DFT results

| crystal | system | theory | remark | result |
|---|---|---|---|---|
| clean anatase TiO2(101) surface | ordered monolayer of the carboxylic acid C12H22O2 (R-COOH → RCOO* + H*, R = undec-10-enyl, H* on a surface anion) | BEEF-vdW on rev-vdW-DF2 geometries | this kind of calculation missed its lab check | packing density with the lowest energy per molecule (out of 2.58, 3.45 and 5.17) 3.45 molecules/nm² |
| clean TiN(100) | ordered monolayer of the phosphonic acid C11H25O4P (R-PO(OH)2 → RPO3H* + ½ H2, R = 11-hydroxyundecyl) | BEEF-vdW on rev-vdW-DF2 geometries | this kind of calculation missed its lab check | packing density with the lowest energy per molecule (out of 3.2, 3.74 and 4.48) 4.48 molecules/nm² |
| adsorbate-free Nb(110) surface | ordered monolayer of the phosphonic acid C8H19O3P (R-PO(OH)2 → RPO3H* + ½ H2, R = octyl) | rev-vdW-DF2 | this kind of calculation missed its lab check | packing density with the lowest energy per molecule (out of 3.72, 4.34 and 5.21) 3.72 molecules/nm² |
| adsorbate-free Ru(0001) surface | ordered monolayer of the carboxylic acid C12H22O2 (R-COOH → RCOO* + ½ H2, R = undec-10-enyl) | r2SCAN+rVV10 on rev-vdW-DF2 geometries | this kind of calculation missed its lab check | packing density with the lowest energy per molecule (out of 3.97, 4.54 and 5.29) 4.54 molecules/nm² |
| bare tetragonal SrTiO3(001), SrO-ended | ordered monolayer of the thiol C8H18S (R-SH → RS* + H*, R = octyl, H* on a surface anion) | r2SCAN+rVV10 on rev-vdW-DF2 geometries | this kind of calculation missed its lab check; at one density or more, protons moved, so the layer isn't quite the equation's product | packing density with the lowest energy per molecule (out of 3.3 and 4.95) 3.30 molecules/nm² |
| adsorbate-free Ni(111) surface | ordered monolayer of the thiol C12H23F3S (R-SH → RS* + ½ H2, R = 12,12,12-trifluorododecyl) | rev-vdW-DF2 | this kind of calculation missed its lab check | packing density with the lowest energy per molecule (out of 3.21, 3.85 and 4.81) 3.21 molecules/nm² |
| clean RuO2(110) | ordered monolayer of the phosphonic acid C4H11O3P (R-PO(OH)2 → RPO3H* + H*, R = butyl, H* on a surface anion) | optB88-vdW on rev-vdW-DF2 geometries | this kind of calculation missed its lab check; r2SCAN+rVV10's magnetism here may be an artefact; at one density or more, not every molecule is bonded to the surface; at one density or more, a proton has passed between the heads, so the equation gives their average form; at one density or more, without spin, though the layer may be magnetic | packing density with the lowest energy per molecule (out of 2.55, 3.4 and 5.1) 2.55 molecules/nm² |
| bare CoSi2(111), ending in a Si-Co-Si trilayer | ordered monolayer of the amine C8H19N (R-NH2 → RNH2*, R = octyl) | optB88-vdW on rev-vdW-DF2 geometries | this kind of calculation missed its lab check; at one density or more, not every molecule is bonded to the surface | packing density with the lowest energy per molecule (out of 3.28, 4.1 and 5.47) 3.28 molecules/nm² |
| adsorbate-free Ag(111) surface | ordered monolayer of the amine C12H27N (R-NH2 → RNH2*, R = dodecyl) | r2SCAN+rVV10 on rev-vdW-DF2 geometries | this kind of calculation missed its lab check; at one density or more, not every molecule is bonded to the surface | packing density with the lowest energy per molecule (out of 3.97, 4.63 and 5.56) 5.56 molecules/nm² |
| clean h-La2O3(0001) surface | ordered monolayer of the thiol C12H26S (R-SH → RS* + H*, R = dodecyl, H* on a surface anion) | BEEF-vdW on rev-vdW-DF2 geometries | this kind of calculation missed its lab check; at one density or more, includes a rearrangement of the surface | packing density with the lowest energy per molecule (out of 2.99, 3.74 and 4.99) 3.74 molecules/nm² |
| 4H-SiC(0001) slab whose top Si atoms each carry one OH | ordered monolayer of the silanetriol C11H27NO3Si (O-H* + R-Si(OH)3 → O-Si(OH)2R* + H2O, R = 11-aminoundecyl) | rev-vdW-DF2 | this kind of calculation missed its lab check; on the hexagonally stacked one of this polytype's two terraces; the silanes aren't cross-linked | packing density with the lowest energy per molecule (out of 3.49, 4.07 and 4.88) 4.07 molecules/nm² |
| adsorbate-free Al(111) surface | ordered monolayer of the sulfonic acid C10H5F17O3S (R-SO3H → RSO3* + ½ H2, R = 1H,1H,2H,2H-perfluorodecyl) | rev-vdW-DF2 | this kind of calculation missed its lab check | packing density with the lowest energy per molecule (out of 2.42, 2.9 and 3.63) 3.63 molecules/nm² |
| clean (001) surface of monoclinic HfO2 | ordered monolayer of the phosphonic acid C6H6F9O3P (R-PO(OH)2 → RPO3H* + H*, R = 1H,1H,2H,2H-perfluorohexyl, H* on a surface anion) | BEEF-vdW on rev-vdW-DF2 geometries | this kind of calculation missed its lab check; at one density or more, protons moved, so the layer isn't quite the equation's product; at one density or more, includes a rearrangement of the surface | packing density with the lowest energy per molecule (out of 1.9, 2.53 and 3.79) 1.90 molecules/nm² |
| clean NiAl(110) | ordered monolayer of the thiol C2H6S (R-SH → RS* + ½ H2, R = ethyl) | r2SCAN+rVV10 on rev-vdW-DF2 geometries | this kind of calculation missed its lab check | packing density with the lowest energy per molecule (out of 3.46 and 4.33) 3.46 molecules/nm² |
| Si(111) with a full monolayer of atomic H in atop positions | ordered monolayer of the alkene C13H24 (Si-H* + R-CH=CH2 → Si-CH2CH2R*, R = undec-10-enyl) | optB88-vdW on rev-vdW-DF2 geometries | this kind of calculation missed its lab check | packing density with the lowest energy per molecule (out of 3.13, 3.91 and 5.21) 3.91 molecules/nm² |
| bare Ta(110) | ordered monolayer of the carboxylic acid C13H10O2 (R-COOH → RCOO* + ½ H2, R = biphenyl-4-yl) | BEEF-vdW on rev-vdW-DF2 geometries | this kind of calculation missed its lab check; at one density or more, a carboxylate has bent over, and binds through its carbon too | packing density with the lowest energy per molecule (out of 3.72, 4.35 and 5.21) 3.72 molecules/nm² |
| clean RuAl(110) | ordered monolayer of the sulfonic acid C8H18O3S (R-SO3H → RSO3* + ½ H2, R = octyl) | optB88-vdW on rev-vdW-DF2 geometries | this kind of calculation missed its lab check; r2SCAN+rVV10's magnetism here may be an artefact | packing density with the lowest energy per molecule (out of 3.19 and 3.99) 3.99 molecules/nm² |